First-principles data

When BiInTe2 [R3m] is calculated with DFT-HSE06, the calculated band gap is 0.15 eV. When Ca5Ge2N6 [C2/m] is calculated with DFT-HSE06, the calculated band gap is 3.42 eV. We ran DFT-HSE06 on CrIrO4 [Cmmm] and found that its calculated band gap is 0.00 eV. When BiInSn2 [R3m] is calculated with DFT-HSE06, the calculated band gap is 0.00 eV.